Simulation summary

We ran r2SCAN on PtSbAs in P21/c and found that its intensity reflection coefficient at 450 nm is 55 %, its intensity reflection coefficient at 550 nm is 53 %, its intensity reflection coefficient at 633 nm is 53 % and its intensity reflection coefficient at 650 nm is 52 %.
When samarium platinum antimonide (Sm₃Pt₇Sb₄) in C2/m is calculated with r2SCAN, the intensity reflection coefficient at 450 nm is 50 %, the intensity reflection coefficient at 550 nm is 48 %, the intensity reflection coefficient at 633 nm is 49 % and the intensity reflection coefficient at 650 nm is 49 %.
We ran r2SCAN on Ba₂Sr₂Zn₃ intermetallic in R3̄m and found that its intensity reflection coefficient at 450 nm is 49 %, its intensity reflection coefficient at 550 nm is 55 %, its intensity reflection coefficient at 633 nm is 52 % and its intensity reflection coefficient at 650 nm is 53 %.
We ran r2SCAN on scandium cobalt iridium boride (ScCoIrB₂) in I4̄m2 and found that its intensity reflection coefficient at 450 nm is 48 %, its intensity reflection coefficient at 550 nm is 53 %, its intensity reflection coefficient at 633 nm is 51 % and its intensity reflection coefficient at 650 nm is 51 %.
We ran r2SCAN on TiTa₂Ir₉ intermetallic in P4/mmm and found that its intensity reflection coefficient at 450 nm is 61 %, its intensity reflection coefficient at 550 nm is 60 %, its intensity reflection coefficient at 633 nm is 56 % and its intensity reflection coefficient at 650 nm is 54 %.
We ran r2SCAN on lanthanum magnesium palladium phosphide (La₂MgPd₄P₃) in P4̄m2 and found that its intensity reflection coefficient at 450 nm is 44 %, its intensity reflection coefficient at 550 nm is 41 %, its intensity reflection coefficient at 633 nm is 46 % and its intensity reflection coefficient at 650 nm is 47 %.
We ran r2SCAN on PuOs3B2 in P6/mmm and found that its intensity reflection coefficient at 450 nm is 44 %, its intensity reflection coefficient at 550 nm is 44 %, its intensity reflection coefficient at 633 nm is 52 % and its intensity reflection coefficient at 650 nm is 53 %.
When Fe2Sc3B2N3 in I4/mmm is calculated with r2SCAN, the intensity reflection coefficient at 450 nm is 42 %, the intensity reflection coefficient at 550 nm is 43 %, the intensity reflection coefficient at 633 nm is 38 % and the intensity reflection coefficient at 650 nm is 37 %.
When Ti2Rh3Ga in P-3m1 is calculated with r2SCAN, the intensity reflection coefficient at 450 nm is 47 %, the intensity reflection coefficient at 550 nm is 47 %, the intensity reflection coefficient at 633 nm is 45 % and the intensity reflection coefficient at 650 nm is 45 %.
When Ba2Pt4SnSb3 in P-4m2 is calculated with r2SCAN, the intensity reflection coefficient at 450 nm is 38 %, the intensity reflection coefficient at 550 nm is 50 %, the intensity reflection coefficient at 633 nm is 55 % and the intensity reflection coefficient at 650 nm is 55 %.
When barium copper antimonide (Ba₂CuSb₃) in Fmmm is calculated with r2SCAN+rVV10, the intensity reflection coefficient at 450 nm is 45 %, the intensity reflection coefficient at 550 nm is 44 %, the intensity reflection coefficient at 633 nm is 46 % and the intensity reflection coefficient at 650 nm is 46 %.
When HfNbIr₂ intermetallic in P4/mmm is calculated with r2SCAN, the intensity reflection coefficient at 450 nm is 57 %, the intensity reflection coefficient at 550 nm is 52 %, the intensity reflection coefficient at 633 nm is 49 % and the intensity reflection coefficient at 650 nm is 48 %.
When scandium nickel telluride (Sc₁₂Ni₆Te) in Im3̄ is calculated with r2SCAN, the intensity reflection coefficient at 450 nm is 47 %, the intensity reflection coefficient at 550 nm is 52 %, the intensity reflection coefficient at 633 nm is 50 % and the intensity reflection coefficient at 650 nm is 49 %.
When Bi2HfF11 in Ibam is calculated with r2SCAN, the intensity reflection coefficient at 450 nm is 4 %, the intensity reflection coefficient at 550 nm is 3 %, the intensity reflection coefficient at 633 nm is 5 % and the intensity reflection coefficient at 650 nm is 7 %.
We ran r2SCAN on VCoIr intermetallic in P6₃/mmc and found that its intensity reflection coefficient at 450 nm is 67 %, its intensity reflection coefficient at 550 nm is 64 %, its intensity reflection coefficient at 633 nm is 62 % and its intensity reflection coefficient at 650 nm is 62 %.
We ran r2SCAN on calcium palladium arsenide (CaPdAs) in Pnma and found that its intensity reflection coefficient at 450 nm is 36 %, its intensity reflection coefficient at 550 nm is 24 %, its intensity reflection coefficient at 633 nm is 18 % and its intensity reflection coefficient at 650 nm is 19 %.